DFT results

PBEsol predicts that SrCdBiF (space group P4/nmm) (ε_[110] = +1%, uniaxial) has an energy relative to the unstrained cell of 0.311 meV/atom and a uniaxial stress, positive in tension of 0.415 GPa.